Relaxed structures from a DFT study of Hf on Si's site near the interface of orthorhombic Hf0.5Zr0.5O2(100) on amorphous SiO2

They can include metastable forms and reference structures, such as a clean host or a free molecule. Learned potentials proposed many of the starting structures, and made any amorphous part.

A periodic cell (Hf26O174Si36Zr25, charge +1, net moment 1 μB), relaxed in r2SCAN:
261
Lattice="11.3069 0 0 0.0483 11.343 0 0 0 25.8547" pbc="T T T"
O 0.126 9.518 -0.001
O 0.477 0.7 0.077
O 9.647 7.363 0.093
O 6.675 1.071 0.188
O 5.081 7.639 0.178
O 7.396 8.973 0.158
O 2.592 10.803 0.218
O 9.284 1.847 0.294
O 4.941 4.17 0.343
O 0.711 6.194 0.306
Hf 1.63 4.545 0.852
Hf 3.646 9.096 0.854
Zr 9.162 3.931 1.143
Zr 0.091 7.856 1.177
Zr 4.645 5.871 1.258
Zr 6.704 10.672 1.291
Zr 2.337 1.234 1.355
Hf 5.877 2.799 1.358
Hf 8.031 7.418 1.41
Hf 10.309 0.529 1.516
O 11.088 3.74 1.644
O 4.27 1.602 1.767
O 1.947 8.5 1.819
O 8.678 10.787 1.78
O 6.492 6.278 2.073
O 2.923 5.506 2.385
O 5.089 10.103 2.364
O 7.564 3.351 2.494
O 8.856 5.581 2.475
O 9.74 7.947 2.529
O 0.689 1.114 2.566
O 2.049 3.2 2.57
O 4.184 7.765 2.599
O 6.444 1.016 2.78
O 10.93 10.267 2.755
O 7.33 8.827 2.866
O 9.668 1.847 3.003
O 5.175 4.144 2.958
O 0.568 6.568 2.973
O 2.826 11.179 2.97
Zr 0.202 2.9 3.647
Zr 2.375 7.405 3.602
Zr 4.602 0.584 3.69
Zr 6.988 5.134 3.707
Zr 9.209 9.696 3.696
Hf 3.379 4.106 3.998
Hf 10.186 6.389 4.016
Hf 5.57 8.601 3.953
Hf 7.885 1.834 4.07
Hf 1.119 10.917 4.065
O 10.293 4.32 4.448
O 3.562 2.086 4.543
O 5.787 6.576 4.538
O 1.292 8.888 4.52
O 8.107 11.155 4.554
O 2.733 5.843 5.013
O 5.014 10.357 5.005
O 0.433 1.341 5.069
O 7.232 3.564 5.1
O 9.518 8.122 5.061
O 1.627 3.593 5.237
O 8.402 5.855 5.209
O 3.885 8.127 5.237
O 10.684 10.396 5.328
O 6.139 1.301 5.362
O 6.939 8.846 5.623
O 9.16 2.065 5.746
O 4.654 4.301 5.713
O 0.138 6.561 5.7
O 2.461 11.153 5.714
Zr 2.284 1.855 6.32
Zr 9.066 4.115 6.324
Zr 4.546 6.381 6.287
Zr 0.043 8.648 6.309
Zr 6.838 10.896 6.308
Hf 1.314 5.178 6.646
Hf 8.069 7.464 6.613
Hf 3.604 9.719 6.623
Hf 10.326 0.669 6.66
Hf 5.805 2.916 6.693
O 6.4 6.267 7.125
O 1.898 8.592 7.127
O 4.098 1.784 7.229
O 10.915 4.011 7.15
O 8.649 10.876 7.193
O 0.808 1.155 7.629
O 9.855 7.983 7.645
O 7.599 3.463 7.73
O 3.09 5.699 7.653
O 5.37 10.265 7.657
O 8.756 5.721 7.842
O 1.956 3.436 7.947
O 4.255 8.011 7.852
O 11.004 10.248 7.86
O 6.495 1.196 7.996
O 0.72 6.305 8.33
O 7.477 8.61 8.298
O 9.741 1.791 8.426
O 5.21 4 8.425
O 3.037 10.839 8.38
Zr 6.929 5.249 8.941
Zr 2.49 7.454 8.889
Zr 9.19 9.769 8.922
Zr 4.728 0.662 8.995
Zr 0.162 2.915 8.981
Hf 10.191 6.45 9.196
Hf 1.194 10.867 9.17
Hf 5.676 8.733 9.302
Hf 7.907 1.955 9.375
Hf 3.401 4.054 9.375
O 1.196 8.803 9.638
O 5.686 6.644 9.683
O 10.297 4.386 9.829
O 3.499 1.996 9.997
O 8.243 11.306 9.957
O 0.586 1.25 10.154
O 9.604 8.182 10.237
O 2.719 5.845 10.254
O 5.125 10.479 10.284
O 7.294 3.73 10.428
O 8.405 6.007 10.413
O 10.691 10.413 10.385
O 3.883 8.222 10.527
O 6.166 1.481 10.647
O 1.584 3.574 10.65
O 7.035 8.977 10.919
O 11.31 6.571 11.022
O 4.657 4.317 11.056
O 2.241 10.874 11.126
O 9.16 2.23 11.159
Zr 9.042 4.306 11.525
Zr 4.457 6.425 11.46
Zr 0.158 8.696 11.454
Zr 2.17 1.585 11.555
Hf 10.038 0.456 11.707
Zr 6.766 10.985 11.696
Hf 1.226 5.297 11.885
Hf 8.256 7.599 11.856
Hf 5.909 3.069 12.142
O 6.397 6.417 12.155
O 1.862 8.248 12.265
Hf 3.386 9.544 12.279
O 10.865 4.014 12.572
O 8.499 11.122 12.591
O 0.278 1.519 12.675
O 3.019 5.821 12.844
O 9.925 8.224 12.895
O 3.509 1.017 12.955
O 8.791 5.853 13.005
O 11.043 10.361 12.95
O 5.198 10.404 13.083
O 6.113 1.289 13.164
O 7.466 3.85 13.237
O 4.63 7.784 13.168
O 1.919 3.304 13.288
Si 0.304 2.91 13.483
O 7.302 8.343 13.525
O 4.559 3.458 13.597
Si 6.12 7.286 13.571
Si 4.817 0.508 13.793
O 0.819 5.887 13.805
Si 10.419 9.307 14.027
O 2.752 9.899 14.136
Si 7.827 5.194 14.163
Si 2.307 6.142 14.343
Si 3.189 3.53 14.411
O 6.508 6.075 14.621
O 0.393 8.731 14.809
O 11.153 2.711 14.968
O 2.91 4.905 15.2
O 2.623 7.468 15.174
Si 1.963 8.951 15.163
O 9.32 9.644 15.153
O 4.76 0.631 15.415
O 2.905 2.361 15.491
O 8.72 4.986 15.484
O 0.505 0.332 16.107
Si 11.198 1.805 16.312
Si 4.136 1.803 16.38
O 9.628 7.342 16.422
O 5.161 3.067 16.537
Si 9.385 8.94 16.627
O 9.646 1.619 16.716
Si 9.475 5.758 16.71
O 1.931 9.552 16.677
O 10.866 4.992 17.018
Si 0.716 10.473 17.21
O 0.682 2.673 17.425
O 7.979 9.18 17.412
O 10.629 9.64 17.416
O 7.574 3.023 17.474
Si 6.084 3.526 17.789
O 3.663 1.387 17.877
Si 8.84 2.192 17.993
O 6.124 5.126 18.088
O 8.683 5.547 18.085
Si 11.207 3.889 18.174
O 1.08 11.173 18.619
O 8.284 0.933 18.825
O 9.872 3.163 18.802
Si 7.361 5.787 18.947
Si 7.307 8.923 18.872
O 5.52 2.734 19.086
O 5.723 9.225 19.068
O 7.393 7.36 19.228
O 0.815 4.564 19.288
Si 4.196 1.841 19.358
O 3.33 8.646 19.888
O 8.092 9.863 19.932
Si 0.539 10.887 20.112
Si 8.722 11.339 20.075
O 4.576 0.521 20.183
O 10.301 11.238 20.212
O 7.41 4.993 20.347
O 3.223 2.646 20.391
O 1.253 6.944 20.383
Si 4.863 8.828 20.394
O 0.794 9.353 20.461
Si 1.165 5.36 20.641
Si 1.988 8.326 20.759
O 2.662 5.038 21.134
O 5.399 7.477 21.139
O 1.258 0.439 21.203
O 8.141 0.744 21.383
O 5.087 4.148 21.392
Si 3.547 3.777 21.532
O 5.098 9.901 21.603
Si 4.713 0.119 21.745
Si 6.614 4.537 21.669
O 0.107 4.922 21.781
O 7.365 3.214 22.213
O 2.527 8.548 22.272
Si 7.324 1.617 22.422
O 5.819 1.039 22.486
O 3.401 0.321 22.656
Si 1.797 0.415 22.706
O 6.55 5.76 22.735
Si 5.57 7.053 22.697
O 3.235 3.414 23.098
O 4.112 6.771 23.331
O 1.33 1.774 23.435
O 9.522 6.577 23.434
Hf 11.25 5.535 23.613
O 1.419 6.718 23.56
Si 2.741 7.621 23.595
O 6.253 8.226 23.626
O 1.23 10.62 23.689
O 8.082 1.394 23.838
Si 2.085 2.985 24.155
O 0.962 4.069 24.595
Si 8.933 6.308 24.885
O 2.832 8.456 24.972
Si 6.035 8.644 25.148
O 9.682 4.861 25.248
Si 7.885 1.901 25.322
Si 1.114 10.638 25.294
O 7.477 6.337 25.535
O 3.128 5.535 25.647
O 5.283 10.049 25.552
O 2.547 2.699 25.716
O 7.418 3.389 25.749

A periodic cell (Hf26O174Si36Zr25, charge -1, net moment 1 μB), relaxed in r2SCAN:
261
Lattice="11.3069 0 0 0.0483 11.343 0 0 0 25.8547" pbc="T T T"
O 0.553 0.914 0.029
O 9.538 7.506 0.046
O 2.967 5.72 0.086
O 0.455 6.396 0.123
O 11.291 9.838 0.077
O 6.706 1.021 0.159
O 9.33 1.732 0.22
O 5.037 7.644 0.157
O 7.345 8.96 0.192
O 5.089 4.13 0.295
O 2.546 10.799 0.276
Hf 3.602 9.102 0.857
Zr 4.593 5.794 1.133
Zr 11.298 8.026 1.113
Zr 9.185 3.801 1.193
Hf 1.478 5.033 1.173
Zr 2.404 1.384 1.297
Hf 5.91 2.764 1.328
Zr 6.729 10.667 1.307
Hf 10.395 0.456 1.449
Hf 7.996 7.39 1.431
O 11.108 3.785 1.672
O 4.36 1.525 1.777
O 1.886 8.483 1.796
O 8.718 10.741 1.785
O 6.432 6.33 2.119
O 5.127 10.09 2.378
O 0.716 1.088 2.539
O 2.185 3.183 2.461
O 7.563 3.333 2.499
O 8.827 5.559 2.469
O 9.75 7.914 2.526
O 3.014 5.56 2.578
O 4.138 7.847 2.612
O 6.519 0.957 2.796
O 0.592 6.442 2.769
O 10.964 10.218 2.759
O 9.659 1.863 2.895
O 7.355 8.816 2.9
O 5.186 4.064 2.965
O 2.862 11.162 2.991
Zr 0.243 2.913 3.587
Zr 2.399 7.402 3.597
Zr 4.629 0.56 3.669
Zr 6.959 5.116 3.664
Zr 9.225 9.682 3.69
Hf 5.573 8.58 3.933
Hf 3.387 4.081 4.017
Hf 10.208 6.324 3.974
Hf 1.153 10.925 4.031
Hf 7.929 1.822 4.05
O 10.258 4.297 4.476
O 1.27 8.854 4.498
O 3.581 2.047 4.561
O 5.762 6.562 4.561
O 8.152 11.143 4.575
O 9.551 8.083 5.042
O 5.04 10.332 5.015
O 0.463 1.306 5.085
O 7.245 3.546 5.104
O 2.729 5.846 5.081
O 8.393 5.864 5.173
O 3.884 8.121 5.243
O 1.67 3.56 5.272
O 10.69 10.372 5.325
O 6.165 1.282 5.368
O 0.176 6.533 5.637
O 6.963 8.834 5.634
O 9.188 2.043 5.739
O 4.672 4.289 5.731
O 2.465 11.108 5.727
Zr 2.3 1.821 6.299
Zr 9.086 4.106 6.271
Zr 4.55 6.369 6.28
Zr 0.062 8.627 6.269
Zr 6.86 10.879 6.291
Hf 10.363 0.652 6.629
Hf 1.34 5.154 6.631
Hf 8.093 7.444 6.582
Hf 3.628 9.705 6.615
Hf 5.833 2.897 6.677
O 6.415 6.261 7.132
O 1.915 8.567 7.123
O 4.119 1.766 7.239
O 10.932 3.994 7.158
O 8.666 10.868 7.201
O 0.823 1.142 7.647
O 9.869 7.975 7.63
O 7.613 3.451 7.738
O 3.111 5.67 7.69
O 5.389 10.254 7.665
O 8.774 5.713 7.828
O 4.269 7.998 7.86
O 11.029 10.23 7.853
O 6.514 1.181 8.005
O 1.972 3.416 7.956
O 0.727 6.308 8.313
O 7.498 8.598 8.309
O 9.756 1.776 8.433
O 5.229 3.988 8.434
O 3.052 10.824 8.392
Zr 6.943 5.242 8.913
Zr 2.496 7.449 8.873
Zr 9.209 9.767 8.897
Zr 4.737 0.657 8.982
Zr 0.167 2.909 8.959
Hf 10.198 6.448 9.172
Hf 1.203 10.868 9.159
Hf 3.411 4.062 9.348
Hf 5.694 8.73 9.29
Hf 7.922 1.954 9.356
O 1.214 8.8 9.645
O 5.699 6.639 9.69
O 10.31 4.387 9.83
O 3.513 1.993 10.001
O 8.265 11.302 9.97
O 0.592 1.244 10.166
O 9.615 8.177 10.232
O 2.725 5.846 10.26
O 5.141 10.473 10.287
O 7.303 3.729 10.434
O 8.414 6.005 10.404
O 10.704 10.408 10.382
O 3.892 8.222 10.538
O 1.59 3.574 10.645
O 6.18 1.48 10.651
O 7.04 8.975 10.933
O 11.323 6.572 11.014
O 4.66 4.316 11.061
O 2.26 10.876 11.131
O 9.172 2.234 11.16
Zr 4.473 6.423 11.45
Zr 0.163 8.694 11.443
Zr 2.179 1.594 11.539
Zr 9.057 4.305 11.509
Hf 10.042 0.459 11.693
Zr 6.777 10.989 11.688
Hf 8.264 7.593 11.837
Hf 1.24 5.295 11.865
Hf 5.923 3.073 12.121
O 6.412 6.406 12.158
O 1.863 8.261 12.28
Hf 3.395 9.544 12.265
O 10.873 4.018 12.573
O 8.506 11.135 12.598
O 0.279 1.522 12.69
O 3.023 5.835 12.838
O 9.925 8.223 12.889
O 3.511 1.04 12.96
O 8.805 5.851 13
O 11.036 10.366 12.951
O 5.196 10.415 13.087
O 6.12 1.297 13.165
O 7.476 3.845 13.241
O 4.645 7.778 13.174
O 1.935 3.32 13.265
Si 0.322 2.921 13.478
O 7.317 8.334 13.527
O 4.577 3.47 13.601
Si 6.135 7.279 13.568
Si 4.818 0.525 13.786
O 0.82 5.895 13.793
Si 10.405 9.31 14.019
O 2.753 9.908 14.135
Si 7.842 5.191 14.154
Si 2.306 6.156 14.328
Si 3.198 3.549 14.39
O 6.525 6.071 14.625
O 0.378 8.745 14.813
O 11.229 2.762 14.987
O 9.299 9.633 15.149
O 2.915 4.921 15.187
O 2.607 7.479 15.174
Si 1.952 8.965 15.153
O 4.758 0.661 15.414
O 2.889 2.383 15.474
O 8.736 4.989 15.48
O 0.502 0.367 16.126
Si 11.213 1.85 16.324
Si 4.116 1.831 16.368
O 9.615 7.345 16.443
O 5.123 3.108 16.54
Si 9.357 8.943 16.628
O 9.64 1.678 16.655
Si 9.465 5.758 16.722
O 1.91 9.568 16.669
O 10.847 4.993 17.065
Si 0.696 10.488 17.208
O 7.54 3.024 17.427
O 7.948 9.172 17.42
O 10.602 9.658 17.403
O 0.653 2.693 17.49
Si 6.063 3.535 17.788
O 3.634 1.418 17.862
Si 8.803 2.185 17.938
O 6.108 5.127 18.128
O 8.653 5.54 18.083
Si 11.145 3.893 18.242
O 1.052 11.17 18.626
O 8.264 0.882 18.712
O 9.798 3.137 18.804
Si 7.236 8.912 18.869
Si 7.355 5.785 18.978
O 5.635 9.141 19.045
O 5.526 2.712 19.073
O 7.393 7.361 19.245
Si 4.179 1.85 19.348
O 0.649 4.574 19.42
O 3.257 8.491 19.911
O 7.952 9.9 19.932
Si 8.612 0.003 20.018
O 4.551 0.504 20.129
Si 0.488 10.877 20.112
O 10.229 11.15 20.154
O 3.234 2.662 20.392
O 7.44 5 20.378
Si 4.786 8.757 20.392
O 1.074 6.926 20.548
O 0.788 9.359 20.47
Si 1.088 5.327 20.787
Si 1.913 8.274 20.828
O 2.664 5.082 21.022
O 1.135 0.488 21.191
O 5.399 7.459 21.163
O 8.12 0.85 21.277
O 5.077 4.231 21.31
Si 3.541 3.843 21.503
O 4.982 9.876 21.563
Si 4.653 0.105 21.698
Si 6.596 4.56 21.684
O 0.202 4.778 22.007
O 7.279 3.212 22.245
O 2.486 8.551 22.313
O 5.803 0.974 22.431
Si 7.284 1.61 22.394
O 3.335 0.383 22.565
Si 1.735 0.544 22.676
Si 5.572 7.07 22.735
O 6.545 5.769 22.761
O 3.252 3.544 23.067
O 1.317 1.956 23.308
O 4.123 6.8 23.381
O 9.604 6.471 23.489
O 1.484 6.634 23.536
Si 2.726 7.618 23.638
O 6.258 8.257 23.636
O 1.207 10.758 23.697
O 8.063 1.337 23.783
Hf 0.037 5.451 23.869
Si 2.205 2.989 24.2
O 1.146 4.029 24.888
Si 8.935 6.301 24.924
O 2.754 8.511 24.97
Si 5.995 8.661 25.167
Si 7.921 1.831 25.286
Si 1.119 10.812 25.303
O 2.939 2.294 25.443
O 9.687 4.875 25.375
O 7.46 6.309 25.543
O 5.245 10.062 25.557
O 7.497 3.32 25.728

A periodic cell (Hf26O174Si36Zr25, charge +2), relaxed in r2SCAN:
261
Lattice="11.3069 0 0 0.0483 11.343 0 0 0 25.8547" pbc="T T T"
O 0.425 0.653 0.083
O 4.9 4.239 0.125
O 9.711 7.279 0.105
O 6.633 1.076 0.196
O 5.075 7.607 0.179
O 7.403 8.954 0.152
O 2.57 10.788 0.196
O 9.235 1.876 0.291
O 0.904 6.189 0.351
Hf 3.635 9.109 0.828
Hf 1.657 4.481 0.853
Zr 9.172 3.9 1.193
Zr 0.143 7.817 1.173
Zr 6.7 10.662 1.278
Zr 2.319 1.193 1.354
Hf 5.856 2.79 1.395
Zr 4.67 5.981 1.419
Hf 8.08 7.413 1.398
Hf 10.28 0.567 1.524
O 11.134 3.762 1.626
O 4.238 1.635 1.772
O 1.969 8.531 1.849
O 8.656 10.819 1.776
O 6.548 6.262 2.07
O 2.9 5.565 2.389
O 5.097 10.123 2.374
O 7.521 3.38 2.512
O 8.884 5.575 2.497
O 9.766 7.963 2.521
O 0.672 1.145 2.567
O 2.071 3.216 2.571
O 4.216 7.765 2.591
O 6.408 1.097 2.756
O 7.339 8.822 2.849
O 10.905 10.315 2.758
O 5.126 4.21 2.852
O 9.647 1.956 2.955
O 0.58 6.599 3.001
O 2.818 11.182 2.97
Zr 2.372 7.441 3.63
Zr 4.586 0.602 3.704
Zr 0.219 2.928 3.661
Zr 7.02 5.157 3.745
Zr 9.204 9.702 3.699
Hf 3.368 4.133 4.013
Hf 10.2 6.412 4.032
Hf 5.595 8.638 3.973
Hf 7.878 1.855 4.079
Hf 1.103 10.941 4.074
O 3.57 2.116 4.542
O 10.311 4.342 4.457
O 5.785 6.593 4.514
O 1.281 8.919 4.527
O 8.089 11.176 4.522
O 2.735 5.867 5.02
O 5.017 10.384 5.012
O 0.426 1.369 5.069
O 7.231 3.582 5.101
O 9.516 8.14 5.065
O 1.636 3.616 5.235
O 8.408 5.869 5.214
O 3.891 8.153 5.224
O 10.677 10.419 5.33
O 6.14 1.323 5.356
O 6.945 8.864 5.612
O 9.159 2.078 5.733
O 4.675 4.323 5.677
O 0.143 6.585 5.712
O 2.466 11.18 5.704
Zr 2.284 1.873 6.335
Zr 9.075 4.127 6.342
Zr 4.546 6.406 6.293
Zr 0.039 8.673 6.326
Zr 6.835 10.923 6.32
Hf 8.072 7.483 6.629
Hf 3.6 9.743 6.632
Hf 10.323 0.688 6.673
Hf 5.804 2.934 6.702
Hf 1.313 5.2 6.662
O 6.401 6.282 7.114
O 1.899 8.612 7.126
O 4.098 1.802 7.225
O 10.918 4.025 7.151
O 8.648 10.889 7.184
O 0.811 1.17 7.63
O 3.097 5.718 7.648
O 7.6 3.477 7.727
O 9.857 7.997 7.65
O 5.372 10.282 7.655
O 8.756 5.737 7.842
O 4.256 8.028 7.843
O 1.956 3.453 7.948
O 10.999 10.268 7.864
O 6.496 1.212 7.987
O 0.723 6.318 8.336
O 7.474 8.625 8.289
O 9.739 1.81 8.419
O 5.205 4.018 8.414
O 3.036 10.858 8.376
Zr 6.928 5.262 8.949
Zr 2.494 7.47 8.899
Zr 9.187 9.782 8.932
Zr 4.732 0.678 9.005
Zr 0.167 2.929 8.994
Hf 10.192 6.462 9.208
Hf 1.196 10.877 9.181
Hf 5.675 8.745 9.309
Hf 7.908 1.968 9.382
Hf 3.402 4.064 9.388
O 1.191 8.812 9.635
O 5.684 6.655 9.677
O 10.296 4.396 9.828
O 8.235 11.316 9.947
O 3.497 2.006 9.997
O 0.584 1.262 10.154
O 9.601 8.195 10.238
O 2.717 5.857 10.253
O 5.122 10.492 10.281
O 7.294 3.742 10.423
O 8.404 6.016 10.414
O 10.688 10.425 10.389
O 3.884 8.234 10.521
O 6.164 1.492 10.64
O 1.586 3.584 10.652
O 7.036 8.987 10.911
O 11.306 6.58 11.026
O 4.66 4.33 11.051
O 2.234 10.88 11.125
O 9.158 2.236 11.156
Zr 9.039 4.315 11.531
Zr 4.452 6.437 11.465
Zr 0.156 8.706 11.462
Zr 2.169 1.591 11.565
Hf 10.041 0.464 11.717
Zr 6.763 10.993 11.697
Hf 1.223 5.307 11.895
Hf 8.254 7.608 11.862
Hf 5.905 3.077 12.148
O 6.391 6.428 12.152
O 1.864 8.248 12.257
Hf 3.381 9.553 12.293
O 10.863 4.019 12.571
O 8.496 11.127 12.586
O 0.28 1.525 12.673
O 3.02 5.823 12.848
O 9.924 8.229 12.894
O 3.508 1.008 12.952
O 8.786 5.86 13.005
O 11.039 10.365 12.956
O 5.202 10.405 13.08
O 6.111 1.292 13.158
O 7.462 3.858 13.232
O 4.625 7.795 13.166
O 1.914 3.305 13.294
Si 0.297 2.915 13.487
O 7.296 8.353 13.521
O 4.551 3.457 13.591
Si 6.115 7.295 13.572
Si 4.82 0.508 13.793
O 0.821 5.889 13.811
Si 10.416 9.308 14.034
O 2.745 9.9 14.14
Si 7.822 5.2 14.166
Si 3.186 3.528 14.417
Si 2.31 6.141 14.351
O 6.503 6.082 14.619
O 0.392 8.726 14.805
O 11.125 2.701 14.962
O 2.912 4.903 15.206
O 2.627 7.469 15.176
Si 1.959 8.948 15.17
O 9.312 9.641 15.154
O 4.764 0.625 15.412
O 2.907 2.353 15.488
O 8.714 4.981 15.482
O 0.491 0.317 16.09
Si 11.184 1.79 16.305
Si 4.136 1.793 16.379
O 9.618 7.338 16.414
O 5.161 3.057 16.541
Si 9.37 8.933 16.627
O 9.639 1.6 16.728
Si 9.471 5.754 16.709
O 1.922 9.546 16.682
O 10.864 4.991 17.013
Si 0.701 10.466 17.202
O 0.681 2.662 17.404
O 7.965 9.169 17.413
O 10.617 9.631 17.415
O 7.579 3.018 17.48
Si 6.084 3.507 17.797
O 3.659 1.363 17.869
Si 8.841 2.188 18.004
O 6.117 5.106 18.107
O 8.678 5.545 18.082
Si 11.214 3.879 18.157
O 1.057 11.173 18.609
O 9.883 3.162 18.8
O 8.281 0.94 18.851
Si 7.359 5.779 18.949
Si 7.296 8.913 18.875
O 5.525 2.694 19.084
O 5.713 9.215 19.082
O 7.379 7.351 19.234
Si 4.193 1.811 19.349
O 0.846 4.545 19.261
O 3.319 8.638 19.889
O 8.083 9.854 19.933
Si 0.523 10.869 20.098
Si 8.713 11.328 20.087
O 4.55 0.492 20.186
O 10.291 11.224 20.231
O 3.219 2.629 20.373
O 7.427 4.995 20.356
O 1.256 6.919 20.385
Si 4.85 8.815 20.402
O 0.777 9.332 20.439
Si 1.178 5.332 20.617
Si 1.974 8.312 20.746
O 1.263 0.415 21.18
O 2.655 5.009 21.165
O 5.362 7.455 21.153
O 8.132 0.714 21.409
O 5.087 4.145 21.353
Si 3.558 3.747 21.515
O 5.076 9.882 21.621
Si 4.69 0.102 21.749
Si 6.611 4.526 21.657
O 0.106 4.88 21.747
O 7.352 3.2 22.201
O 2.501 8.536 22.269
Si 7.299 1.606 22.417
O 5.794 1.032 22.483
O 3.379 0.31 22.669
Si 1.775 0.409 22.688
O 6.524 5.731 22.745
Si 5.539 7.019 22.703
O 3.283 3.349 23.085
O 1.292 1.784 23.391
O 9.54 6.502 23.44
O 4.082 6.739 23.358
Hf 11.266 5.472 23.57
O 1.397 6.701 23.575
Si 2.716 7.612 23.582
O 6.232 8.192 23.629
O 1.201 10.622 23.678
O 8.038 1.415 23.852
Si 2.123 2.931 24.131
O 1.087 4.097 24.606
Si 8.969 6.239 24.897
O 2.828 8.423 24.979
Si 6.04 8.613 25.147
Si 7.828 1.928 25.326
O 9.702 4.786 25.269
Si 1.082 10.613 25.278
O 7.514 6.319 25.542
O 5.287 10.021 25.553
O 2.547 2.557 25.678
O 7.331 3.405 25.795
O 3.625 4.938 25.791
O 0.149 9.448 25.828
